Relaxed structures from a DFT study of SiH(CH3)3 adsorbed on Mo(110) precovered with 2.3 acac per nm²

They can include metastable forms and reference structures, such as a clean host or a free molecule. Learned potentials proposed many of the starting structures, and made any amorphous part.

A slab (C23H38Mo100O8Si), relaxed in rev-vdW-DF2 with the first 50 atoms held:
170
Lattice="13.6343 0 0 -4.5448 12.8545 0 0 0 27.5" pbc="T T F"
Mo 0 0 6
Mo 2.727 0 6
Mo 5.454 0 6
Mo 8.181 0 6
Mo 10.907 0 6
Mo -0.909 2.571 6
Mo 1.818 2.571 6
Mo 4.545 2.571 6
Mo 7.272 2.571 6
Mo 9.998 2.571 6
Mo -1.818 5.142 6
Mo 0.909 5.142 6
Mo 3.636 5.142 6
Mo 6.363 5.142 6
Mo 9.089 5.142 6
Mo -2.727 7.713 6
Mo 0 7.713 6
Mo 2.727 7.713 6
Mo 5.454 7.713 6
Mo 8.181 7.713 6
Mo -3.636 10.284 6
Mo -0.909 10.284 6
Mo 1.818 10.284 6
Mo 4.545 10.284 6
Mo 7.272 10.284 6
Mo 0.909 1.286 8.226
Mo 3.636 1.286 8.226
Mo 6.363 1.286 8.226
Mo 9.089 1.286 8.226
Mo 11.816 1.286 8.226
Mo 0 3.856 8.226
Mo 2.727 3.856 8.226
Mo 5.454 3.856 8.226
Mo 8.181 3.856 8.226
Mo 10.907 3.856 8.226
Mo -0.909 6.427 8.226
Mo 1.818 6.427 8.226
Mo 4.545 6.427 8.226
Mo 7.272 6.427 8.226
Mo 9.999 6.427 8.226
Mo -1.818 8.998 8.226
Mo 0.909 8.998 8.226
Mo 3.636 8.998 8.226
Mo 6.363 8.998 8.226
Mo 9.089 8.998 8.226
Mo -2.727 11.569 8.226
Mo 0 11.569 8.226
Mo 2.727 11.569 8.226
Mo 5.454 11.569 8.226
Mo 8.181 11.569 8.226
Mo 5.481 0.029 10.421
Mo 8.193 0.011 10.409
Mo 9.09 5.138 10.445
Mo -1.806 5.157 10.411
Mo 0.918 5.154 10.441
Mo 6.371 5.154 10.407
Mo -0.011 7.716 10.438
Mo 5.455 7.685 10.409
Mo 10.895 7.712 10.424
Mo -3.605 10.313 10.427
Mo -4.518 12.852 10.445
Mo 2.764 0.004 10.458
Mo 10.02 2.55 10.494
Mo 1.802 2.557 10.467
Mo 4.514 2.584 10.5
Mo 7.281 2.577 10.454
Mo 12.716 2.561 10.498
Mo 3.627 5.12 10.505
Mo 2.728 7.708 10.478
Mo 8.155 7.724 10.48
Mo -0.902 10.289 10.483
Mo 1.799 10.298 10.469
Mo 4.537 10.282 10.463
Mo 7.268 10.268 10.479
Mo 6.356 12.834 10.457
Mo 6.423 1.286 12.536
Mo -0.917 6.444 12.548
Mo 0.895 1.171 12.613
Mo 8.136 3.913 12.58
Mo 1.721 6.384 12.639
Mo 10.034 6.391 12.573
Mo 3.639 8.94 12.566
Mo -1.831 8.979 12.621
Mo 9.136 8.975 12.601
Mo 5.385 11.536 12.6
Mo 8.168 11.48 12.65
Mo -2.739 11.571 12.645
Mo 2.733 11.568 12.639
Mo 11.829 1.164 12.676
Mo 9.099 1.305 12.657
Mo 3.688 1.37 12.662
Mo -0.054 3.833 12.659
Mo 2.62 3.831 12.701
Mo 5.576 3.893 12.681
Mo 10.875 3.965 12.694
Mo 4.534 6.38 12.66
Mo 7.318 6.451 12.656
Mo 6.192 8.925 12.704
Mo 0.862 8.951 12.67
Mo 0.047 11.673 12.696
O 2.383 9.913 14.059
O 10.523 1.733 14.233
O -0.363 1.447 14.264
O 3.574 2.81 14.299
O 2.432 5.319 14.293
O 7.15 7.875 14.283
O -2.221 10.345 14.317
O 6.023 10.416 14.256
C 0.147 10.376 14.479
C 8.359 8.521 14.633
C 1.503 10.946 14.559
C -1.098 11.123 14.638
C -0.249 2.799 14.664
C 10.742 3.053 14.689
C 4.763 3.458 14.697
C 12.122 3.539 14.727
C 3.678 5.87 14.674
H 0.074 9.258 14.692
C 8.376 9.979 14.698
C 7.276 10.941 14.662
C 4.772 4.912 14.783
H 9.257 10.349 15.233
H -1.428 4.46 15.307
H 5.632 5.295 15.342
H 9.317 6.718 15.341
H 5.768 1.664 15.354
H 8.751 3.289 15.477
H 2.805 7.662 15.502
H 1.646 2.451 15.64
H 3.094 11.947 15.634
H -2.331 12.597 15.594
H 6.386 12.651 15.637
C 5.535 2.675 15.729
C 9.152 7.76 15.669
C 0.698 2.974 15.829
C 9.796 3.451 15.792
H 0.042 6.726 15.827
C 3.553 6.902 15.773
H 10.129 8.237 15.833
C 2.069 11.585 15.807
C 7.155 11.89 15.83
C -1.375 12.08 15.774
H 4.515 7.412 15.934
H -0.597 12.849 15.857
H 6.482 3.172 15.976
H 0.931 4.037 15.981
H 8.108 12.412 16.001
H 9.917 4.512 16.051
H -1.69 6.465 16.127
H 1.454 12.438 16.119
C -0.716 6.613 16.621
H 8.6 7.734 16.629
H 2.088 10.851 16.633
H 4.935 2.574 16.655
H 9.985 2.843 16.698
H 3.243 6.422 16.721
H 6.886 11.33 16.746
H -1.443 11.533 16.732
H 0.24 2.57 16.752
H -1.276 9.281 16.963
H -0.476 5.701 17.192
H 1.642 8.671 17.613
Si -0.785 8.107 17.755
C 0.925 8.5 18.43
H 10.628 7.574 18.761
H 1.308 7.664 19.036
H 0.913 9.398 19.066
C -2.001 7.792 19.154
H -1.685 6.932 19.764
H -2.085 8.664 19.82

A slab (C23H38Mo100O8Si), relaxed in rev-vdW-DF2 with the first 50 atoms held:
170
Lattice="13.6343 0 0 -4.5448 12.8545 0 0 0 27.5" pbc="T T F"
Mo 0 0 6
Mo 2.727 0 6
Mo 5.454 0 6
Mo 8.181 0 6
Mo 10.907 0 6
Mo -0.909 2.571 6
Mo 1.818 2.571 6
Mo 4.545 2.571 6
Mo 7.272 2.571 6
Mo 9.998 2.571 6
Mo -1.818 5.142 6
Mo 0.909 5.142 6
Mo 3.636 5.142 6
Mo 6.363 5.142 6
Mo 9.089 5.142 6
Mo -2.727 7.713 6
Mo 0 7.713 6
Mo 2.727 7.713 6
Mo 5.454 7.713 6
Mo 8.181 7.713 6
Mo -3.636 10.284 6
Mo -0.909 10.284 6
Mo 1.818 10.284 6
Mo 4.545 10.284 6
Mo 7.272 10.284 6
Mo 0.909 1.286 8.226
Mo 3.636 1.286 8.226
Mo 6.363 1.286 8.226
Mo 9.089 1.286 8.226
Mo 11.816 1.286 8.226
Mo 0 3.856 8.226
Mo 2.727 3.856 8.226
Mo 5.454 3.856 8.226
Mo 8.181 3.856 8.226
Mo 10.907 3.856 8.226
Mo -0.909 6.427 8.226
Mo 1.818 6.427 8.226
Mo 4.545 6.427 8.226
Mo 7.272 6.427 8.226
Mo 9.999 6.427 8.226
Mo -1.818 8.998 8.226
Mo 0.909 8.998 8.226
Mo 3.636 8.998 8.226
Mo 6.363 8.998 8.226
Mo 9.089 8.998 8.226
Mo -2.727 11.569 8.226
Mo 0 11.569 8.226
Mo 2.727 11.569 8.226
Mo 5.454 11.569 8.226
Mo 8.181 11.569 8.226
Mo 0.923 5.119 10.428
Mo 3.6 5.108 10.442
Mo 8.158 7.685 10.438
Mo -0.903 10.285 10.406
Mo 4.561 10.293 10.44
Mo -1.806 12.83 10.404
Mo 3.628 12.847 10.444
Mo 6.362 12.836 10.441
Mo 5.454 0.016 10.475
Mo 13.615 0.009 10.468
Mo 1.807 2.553 10.467
Mo 4.55 2.57 10.483
Mo 7.292 2.579 10.457
Mo 10.008 2.589 10.502
Mo 12.707 2.599 10.469
Mo 6.345 5.138 10.453
Mo 9.065 5.139 10.451
Mo -1.803 5.159 10.456
Mo 0.01 7.713 10.478
Mo 2.731 7.708 10.472
Mo 5.447 7.72 10.474
Mo 10.895 7.715 10.472
Mo -3.636 10.282 10.474
Mo 1.823 10.288 10.476
Mo 7.29 10.283 10.453
Mo 0.934 1.297 12.529
Mo 5.485 3.813 12.6
Mo 8.178 3.97 12.637
Mo -0.859 6.379 12.57
Mo 4.556 6.439 12.623
Mo 10.021 6.518 12.616
Mo 0.877 9.034 12.604
Mo 6.338 9.025 12.605
Mo 9.101 9.05 12.639
Mo -2.698 11.598 12.56
Mo 0.013 11.588 12.649
Mo 2.781 11.573 12.603
Mo 5.483 11.559 12.555
Mo 11.82 1.207 12.704
Mo 3.597 1.256 12.686
Mo 6.405 1.332 12.653
Mo 9.105 1.3 12.679
Mo 0.009 3.863 12.66
Mo 2.743 3.857 12.687
Mo 10.851 3.929 12.663
Mo 1.836 6.427 12.653
Mo 7.287 6.477 12.66
Mo -1.7 9.098 12.673
Mo 3.655 9.096 12.681
Mo 8.214 11.624 12.728
O -2.158 7.376 14.02
O 12.179 3.121 14.101
O 2.148 8.071 14.079
O 1.428 12.443 14.091
O 9.455 3.682 14.309
O 4.093 3.819 14.322
O 6.773 7.717 14.322
O -4.025 11.609 14.33
C 4.816 1.564 14.485
C 4.398 7.635 14.461
C 10.194 7.863 14.511
C 10.319 9.337 14.455
C 4.699 0.095 14.552
C 5.66 6.912 14.626
C 3.046 7.047 14.555
C 9.212 10.29 14.626
C 11.894 1.9 14.747
H 5.838 1.979 14.724
C 9.28 2.328 14.688
C 3.706 2.506 14.652
H 4.458 8.744 14.704
H -2.29 9.731 14.736
C 10.492 1.509 14.756
H 10.347 0.586 15.328
H 0.254 1.555 15.448
H 6.906 5.486 15.642
H 9.785 6.015 15.562
H -0.185 11.122 15.642
H 7.434 2.805 15.696
H 1.966 3.17 15.735
H 1.468 6.084 15.672
C 9.739 7.102 15.734
H 7.464 10.969 15.673
C 12.855 1.508 15.823
C 5.935 5.986 15.786
C 2.521 6.378 15.804
C 8.272 10.231 15.803
H 3.29 11.241 15.811
C -0.357 12.203 15.765
C 8.337 2.199 15.864
C 2.812 2.479 15.867
H 5.168 5.208 15.87
H 7.798 9.247 15.891
H -1.439 12.355 15.883
H 8.035 1.151 16.014
H 3.101 5.473 16.021
H 8.7 7.36 15.972
H 2.411 1.476 16.051
H 12.665 0.478 16.15
H 2.418 9.81 16.387
H 10.382 7.351 16.598
H 12.766 2.184 16.695
H 5.972 6.565 16.728
H 2.592 7.065 16.667
H 8.814 10.461 16.74
C 3.026 10.668 16.716
H 0.158 12.539 16.683
H 8.823 2.562 16.789
H 3.383 2.793 16.762
H 5.416 9.28 16.778
H 2.387 11.311 17.344
H 5.833 12.256 17.295
Si 4.557 10.137 17.661
C 5.552 11.651 18.172
H 6.479 11.37 18.694
H 4.967 12.297 18.845
H 3.526 8.219 18.884
C 4.083 9.124 19.173
H 4.972 8.803 19.737
H 3.444 9.706 19.855

A slab (C23H38Mo100O8Si), relaxed in rev-vdW-DF2 with the first 50 atoms held:
170
Lattice="13.6343 0 0 -4.5448 12.8545 0 0 0 27.5" pbc="T T F"
Mo 0 0 6
Mo 2.727 0 6
Mo 5.454 0 6
Mo 8.181 0 6
Mo 10.907 0 6
Mo -0.909 2.571 6
Mo 1.818 2.571 6
Mo 4.545 2.571 6
Mo 7.272 2.571 6
Mo 9.998 2.571 6
Mo -1.818 5.142 6
Mo 0.909 5.142 6
Mo 3.636 5.142 6
Mo 6.363 5.142 6
Mo 9.089 5.142 6
Mo -2.727 7.713 6
Mo 0 7.713 6
Mo 2.727 7.713 6
Mo 5.454 7.713 6
Mo 8.181 7.713 6
Mo -3.636 10.284 6
Mo -0.909 10.284 6
Mo 1.818 10.284 6
Mo 4.545 10.284 6
Mo 7.272 10.284 6
Mo 0.909 1.286 8.226
Mo 3.636 1.286 8.226
Mo 6.363 1.286 8.226
Mo 9.089 1.286 8.226
Mo 11.816 1.286 8.226
Mo 0 3.856 8.226
Mo 2.727 3.856 8.226
Mo 5.454 3.856 8.226
Mo 8.181 3.856 8.226
Mo 10.907 3.856 8.226
Mo -0.909 6.427 8.226
Mo 1.818 6.427 8.226
Mo 4.545 6.427 8.226
Mo 7.272 6.427 8.226
Mo 9.999 6.427 8.226
Mo -1.818 8.998 8.226
Mo 0.909 8.998 8.226
Mo 3.636 8.998 8.226
Mo 6.363 8.998 8.226
Mo 9.089 8.998 8.226
Mo -2.727 11.569 8.226
Mo 0 11.569 8.226
Mo 2.727 11.569 8.226
Mo 5.454 11.569 8.226
Mo 8.181 11.569 8.226
Mo 5.481 0.029 10.422
Mo 8.193 0.011 10.408
Mo 9.089 5.139 10.443
Mo -1.804 5.157 10.412
Mo 0.917 5.152 10.444
Mo 6.37 5.154 10.407
Mo -0.011 7.715 10.437
Mo 5.456 7.685 10.408
Mo 10.895 7.712 10.424
Mo -3.605 10.315 10.428
Mo -4.519 12.853 10.446
Mo 2.765 0.003 10.459
Mo 10.019 2.549 10.491
Mo 1.799 2.557 10.47
Mo 4.513 2.584 10.499
Mo 7.281 2.577 10.454
Mo 12.714 2.561 10.497
Mo 3.625 5.119 10.505
Mo 2.728 7.708 10.478
Mo 8.155 7.725 10.479
Mo -0.902 10.29 10.484
Mo 1.8 10.297 10.469
Mo 4.538 10.281 10.462
Mo 7.269 10.27 10.478
Mo 6.357 12.834 10.457
Mo 6.423 1.285 12.537
Mo 0.904 1.18 12.605
Mo 8.138 3.914 12.581
Mo -0.915 6.442 12.551
Mo 1.722 6.386 12.641
Mo 10.032 6.398 12.571
Mo 3.644 8.938 12.565
Mo -1.828 8.979 12.62
Mo 9.136 8.976 12.598
Mo 5.386 11.543 12.595
Mo -2.741 11.572 12.648
Mo 2.736 11.568 12.64
Mo 11.831 1.165 12.688
Mo 9.101 1.304 12.652
Mo 3.689 1.371 12.664
Mo -0.062 3.844 12.671
Mo 2.615 3.828 12.709
Mo 5.576 3.889 12.677
Mo 10.866 3.964 12.679
Mo 4.538 6.379 12.656
Mo 7.316 6.453 12.652
Mo 6.192 8.927 12.705
Mo 0.863 8.953 12.665
Mo 8.173 11.485 12.657
Mo 0.047 11.675 12.7
O 2.387 9.908 14.052
O -0.362 1.538 14.244
O 10.517 1.712 14.247
O 6.048 10.43 14.247
O 3.566 2.805 14.307
O 2.456 5.327 14.288
O 7.136 7.871 14.287
O -2.216 10.34 14.321
C 0.153 10.368 14.478
C 8.352 8.506 14.629
C 1.509 10.938 14.561
C -1.09 11.119 14.64
C -0.292 2.882 14.689
C 10.695 3.046 14.683
C 4.763 3.445 14.695
C 3.706 5.868 14.671
H 0.081 9.25 14.691
C 8.387 9.961 14.709
C 7.302 10.939 14.668
C 12.053 3.568 14.768
C 4.789 4.898 14.779
H 9.274 10.319 15.242
H -1.532 4.502 15.337
H 5.653 5.274 15.337
H 9.29 6.681 15.299
H 5.761 1.645 15.351
H 8.663 3.227 15.367
H 2.824 7.644 15.526
H 1.623 2.591 15.646
C 9.149 7.722 15.644
H 3.103 11.928 15.644
H -2.315 12.596 15.604
H 6.426 12.657 15.641
C 5.53 2.656 15.727
C 9.684 3.44 15.729
C 3.603 6.904 15.767
H 10.138 8.175 15.796
C 2.079 11.56 15.816
C 7.186 11.888 15.836
C -1.366 12.066 15.785
C 0.653 3.066 15.852
H 4.559 7.435 15.882
H -0.581 12.825 15.882
H 6.477 3.15 15.981
H 0.838 4.137 16.025
H 9.751 4.51 15.964
H -0.079 6.535 16.019
H 8.144 12.401 16.009
H 1.463 12.406 16.145
H 4.925 2.556 16.65
H 8.614 7.692 16.613
H 2.107 10.811 16.629
H 9.848 2.863 16.66
H 3.35 6.421 16.729
H -1.447 11.512 16.738
H 0.22 2.624 16.77
H -1.614 8.993 16.833
H 6.911 11.332 16.752
H 10.821 6.085 17.332
H 0.061 9.315 17.328
Si -0.437 6.868 17.442
C -0.829 8.705 17.549
H 11.893 4.777 17.889
C -1.938 5.858 17.958
H 1.332 5.411 18.449
H 1.87 7.105 18.382
C 1.005 6.455 18.576
H -1.176 8.973 18.559
H 11.426 6.082 19.002
H 0.713 6.59 19.629

A slab (C23H38Mo100O8Si), relaxed in rev-vdW-DF2 with the first 50 atoms held:
170
Lattice="13.6343 0 0 -4.5448 12.8545 0 0 0 27.5" pbc="T T F"
Mo 0 0 6
Mo 2.727 0 6
Mo 5.454 0 6
Mo 8.181 0 6
Mo 10.907 0 6
Mo -0.909 2.571 6
Mo 1.818 2.571 6
Mo 4.545 2.571 6
Mo 7.272 2.571 6
Mo 9.998 2.571 6
Mo -1.818 5.142 6
Mo 0.909 5.142 6
Mo 3.636 5.142 6
Mo 6.363 5.142 6
Mo 9.089 5.142 6
Mo -2.727 7.713 6
Mo 0 7.713 6
Mo 2.727 7.713 6
Mo 5.454 7.713 6
Mo 8.181 7.713 6
Mo -3.636 10.284 6
Mo -0.909 10.284 6
Mo 1.818 10.284 6
Mo 4.545 10.284 6
Mo 7.272 10.284 6
Mo 0.909 1.286 8.226
Mo 3.636 1.286 8.226
Mo 6.363 1.286 8.226
Mo 9.089 1.286 8.226
Mo 11.816 1.286 8.226
Mo 0 3.856 8.226
Mo 2.727 3.856 8.226
Mo 5.454 3.856 8.226
Mo 8.181 3.856 8.226
Mo 10.907 3.856 8.226
Mo -0.909 6.427 8.226
Mo 1.818 6.427 8.226
Mo 4.545 6.427 8.226
Mo 7.272 6.427 8.226
Mo 9.999 6.427 8.226
Mo -1.818 8.998 8.226
Mo 0.909 8.998 8.226
Mo 3.636 8.998 8.226
Mo 6.363 8.998 8.226
Mo 9.089 8.998 8.226
Mo -2.727 11.569 8.226
Mo 0 11.569 8.226
Mo 2.727 11.569 8.226
Mo 5.454 11.569 8.226
Mo 8.181 11.569 8.226
Mo 5.481 0.029 10.422
Mo 8.192 0.011 10.408
Mo 9.089 5.139 10.443
Mo -1.804 5.157 10.412
Mo 0.917 5.152 10.444
Mo 6.37 5.154 10.407
Mo -0.011 7.715 10.437
Mo 5.456 7.685 10.408
Mo 10.895 7.712 10.424
Mo -3.605 10.314 10.428
Mo -4.519 12.853 10.446
Mo 2.765 0.003 10.459
Mo 10.019 2.549 10.491
Mo 1.799 2.557 10.47
Mo 4.513 2.584 10.499
Mo 7.281 2.577 10.454
Mo 12.714 2.561 10.497
Mo 3.625 5.119 10.505
Mo 2.728 7.708 10.479
Mo 8.155 7.725 10.478
Mo -0.902 10.29 10.484
Mo 1.8 10.297 10.469
Mo 4.538 10.281 10.462
Mo 7.269 10.269 10.478
Mo 6.357 12.834 10.457
Mo 6.423 1.285 12.537
Mo 0.903 1.18 12.606
Mo 8.138 3.913 12.581
Mo -0.915 6.442 12.552
Mo 1.722 6.386 12.642
Mo 10.032 6.398 12.571
Mo 3.644 8.938 12.565
Mo -1.828 8.979 12.62
Mo 9.136 8.977 12.597
Mo 5.386 11.542 12.595
Mo -2.741 11.572 12.648
Mo 2.735 11.567 12.639
Mo 11.83 1.165 12.688
Mo 9.101 1.304 12.652
Mo 3.689 1.371 12.664
Mo -0.062 3.843 12.671
Mo 2.615 3.828 12.709
Mo 5.576 3.889 12.677
Mo 10.866 3.963 12.68
Mo 4.538 6.379 12.656
Mo 7.317 6.453 12.652
Mo 6.192 8.927 12.705
Mo 0.863 8.952 12.666
Mo 8.172 11.485 12.656
Mo 0.047 11.674 12.7
O 2.388 9.909 14.052
O -0.364 1.533 14.245
O 10.516 1.711 14.247
O 6.046 10.429 14.248
O 3.565 2.805 14.307
O 2.453 5.326 14.29
O 7.137 7.872 14.287
O -2.216 10.338 14.32
C 0.153 10.367 14.478
C 8.353 8.507 14.629
C 1.509 10.938 14.561
C -1.09 11.117 14.641
C -0.292 2.877 14.689
C 10.695 3.045 14.683
C 4.762 3.446 14.695
C 3.703 5.867 14.671
H 0.082 9.249 14.691
C 8.386 9.962 14.708
C 7.301 10.939 14.667
C 12.053 3.565 14.768
C 4.787 4.899 14.778
H 9.273 10.321 15.24
H -1.53 4.499 15.337
H 5.651 5.275 15.336
H 9.293 6.684 15.3
H 5.76 1.645 15.352
H 8.663 3.228 15.365
H 2.821 7.642 15.527
H 1.621 2.581 15.646
C 9.151 7.725 15.644
H 3.102 11.929 15.644
H -2.317 12.589 15.61
H 6.423 12.657 15.64
C 5.529 2.657 15.728
C 9.684 3.44 15.729
C 3.601 6.904 15.767
H 10.14 8.179 15.795
C 2.079 11.561 15.816
C 7.184 11.888 15.836
C -1.367 12.06 15.788
C 0.654 3.06 15.851
H 4.557 7.438 15.879
H -0.582 12.821 15.887
H 6.476 3.151 15.981
H 0.843 4.13 16.022
H 9.752 4.509 15.963
H -0.152 6.488 16.022
H 8.142 12.402 16.008
H 1.463 12.406 16.145
H 8.616 7.696 16.613
H 2.108 10.812 16.629
H 4.924 2.557 16.651
H 9.847 2.862 16.659
H 3.352 6.421 16.729
H -1.445 11.504 16.74
H 0.22 2.621 16.77
H 6.909 11.332 16.751
H -1.598 8.989 16.865
H 0.098 9.256 17.323
H 10.755 6.116 17.383
Si -0.477 6.828 17.452
C -0.807 8.677 17.564
H 11.8 4.777 17.917
C -1.999 5.863 17.991
H 1.263 5.315 18.425
H 1.849 6.993 18.36
C 0.969 6.366 18.562
H -1.124 8.957 18.581
H 11.392 6.093 19.041
H 0.694 6.503 19.62

A slab (C23H38Mo100O8Si), relaxed in rev-vdW-DF2 with the first 50 atoms held:
170
Lattice="13.6343 0 0 -4.5448 12.8545 0 0 0 27.5" pbc="T T F"
Mo 0 0 6
Mo 2.727 0 6
Mo 5.454 0 6
Mo 8.181 0 6
Mo 10.907 0 6
Mo -0.909 2.571 6
Mo 1.818 2.571 6
Mo 4.545 2.571 6
Mo 7.272 2.571 6
Mo 9.998 2.571 6
Mo -1.818 5.142 6
Mo 0.909 5.142 6
Mo 3.636 5.142 6
Mo 6.363 5.142 6
Mo 9.089 5.142 6
Mo -2.727 7.713 6
Mo 0 7.713 6
Mo 2.727 7.713 6
Mo 5.454 7.713 6
Mo 8.181 7.713 6
Mo -3.636 10.284 6
Mo -0.909 10.284 6
Mo 1.818 10.284 6
Mo 4.545 10.284 6
Mo 7.272 10.284 6
Mo 0.909 1.286 8.226
Mo 3.636 1.286 8.226
Mo 6.363 1.286 8.226
Mo 9.089 1.286 8.226
Mo 11.816 1.286 8.226
Mo 0 3.856 8.226
Mo 2.727 3.856 8.226
Mo 5.454 3.856 8.226
Mo 8.181 3.856 8.226
Mo 10.907 3.856 8.226
Mo -0.909 6.427 8.226
Mo 1.818 6.427 8.226
Mo 4.545 6.427 8.226
Mo 7.272 6.427 8.226
Mo 9.999 6.427 8.226
Mo -1.818 8.998 8.226
Mo 0.909 8.998 8.226
Mo 3.636 8.998 8.226
Mo 6.363 8.998 8.226
Mo 9.089 8.998 8.226
Mo -2.727 11.569 8.226
Mo 0 11.569 8.226
Mo 2.727 11.569 8.226
Mo 5.454 11.569 8.226
Mo 8.181 11.569 8.226
Mo 5.481 0.029 10.421
Mo 8.193 0.011 10.409
Mo 9.09 5.138 10.445
Mo -1.806 5.157 10.411
Mo 0.918 5.154 10.441
Mo 6.37 5.154 10.407
Mo -0.011 7.716 10.438
Mo 5.455 7.685 10.409
Mo 10.895 7.712 10.424
Mo -3.605 10.313 10.427
Mo -4.518 12.852 10.445
Mo 2.764 0.004 10.458
Mo 10.02 2.55 10.494
Mo 1.801 2.557 10.467
Mo 4.514 2.584 10.5
Mo 7.281 2.577 10.454
Mo 12.716 2.561 10.498
Mo 3.626 5.12 10.505
Mo 2.728 7.708 10.479
Mo 8.155 7.724 10.48
Mo -0.902 10.289 10.483
Mo 1.799 10.298 10.469
Mo 4.538 10.282 10.463
Mo 7.268 10.268 10.479
Mo 6.357 12.834 10.457
Mo 6.423 1.286 12.536
Mo -0.917 6.444 12.548
Mo 0.896 1.171 12.613
Mo 8.136 3.913 12.58
Mo 1.72 6.384 12.639
Mo 10.035 6.391 12.573
Mo 3.639 8.94 12.566
Mo -1.83 8.979 12.621
Mo 9.136 8.975 12.601
Mo 5.385 11.537 12.599
Mo -2.74 11.571 12.645
Mo 2.734 11.568 12.638
Mo 11.829 1.164 12.676
Mo 9.099 1.305 12.656
Mo 3.689 1.37 12.662
Mo -0.055 3.833 12.66
Mo 2.62 3.83 12.702
Mo 5.576 3.893 12.681
Mo 10.875 3.965 12.694
Mo 4.534 6.38 12.66
Mo 7.318 6.451 12.656
Mo 6.192 8.925 12.704
Mo 0.863 8.951 12.671
Mo 8.169 11.479 12.65
Mo 0.047 11.673 12.696
O 2.384 9.915 14.059
O 10.523 1.73 14.233
O -0.363 1.449 14.264
O 3.574 2.809 14.299
O 2.433 5.319 14.293
O 7.149 7.874 14.284
O -2.22 10.345 14.317
O 6.03 10.419 14.254
C 0.148 10.376 14.48
C 8.359 8.518 14.633
C 1.504 10.948 14.559
C -1.097 11.124 14.639
C -0.25 2.801 14.665
C 10.74 3.052 14.689
C 4.763 3.458 14.697
C 12.119 3.538 14.728
C 3.68 5.869 14.674
H 0.075 9.259 14.693
C 8.379 9.975 14.7
C 7.282 10.94 14.664
C 4.773 4.911 14.783
H 9.262 10.343 15.235
H -1.432 4.46 15.308
H 5.633 5.294 15.342
H 9.315 6.711 15.334
H 5.769 1.663 15.352
H 8.748 3.284 15.473
H 2.807 7.662 15.501
H 1.646 2.457 15.639
H 3.094 11.958 15.626
H -2.331 12.597 15.596
H 6.396 12.652 15.638
C 5.535 2.673 15.729
C 9.154 7.753 15.665
C 0.697 2.976 15.829
C 9.792 3.449 15.79
H -0.036 6.689 15.835
C 3.555 6.901 15.772
H 10.132 8.227 15.827
C 2.071 11.592 15.803
C 7.162 11.889 15.832
C -1.375 12.08 15.775
H 4.517 7.411 15.934
H -0.597 12.849 15.859
H 6.482 3.171 15.976
H 0.927 4.04 15.983
H 9.91 4.511 16.048
H 8.116 12.408 16.003
H 1.453 12.443 16.115
H -1.745 6.4 16.233
H 8.604 7.726 16.626
H 2.097 10.86 16.631
H 4.935 2.572 16.654
H 9.981 2.842 16.697
H 3.244 6.422 16.72
C -0.75 6.584 16.67
H 6.891 11.33 16.747
H -1.444 11.531 16.733
H 0.241 2.571 16.752
H -1.319 9.257 16.934
H -0.461 5.697 17.256
H 1.624 8.679 17.524
Si -0.797 8.116 17.754
C 0.928 8.543 18.366
H 10.649 7.61 18.841
H 1.329 7.735 18.998
H 0.929 9.468 18.962
C -1.971 7.845 19.198
H -1.635 7.007 19.827
H -2.039 8.739 19.835
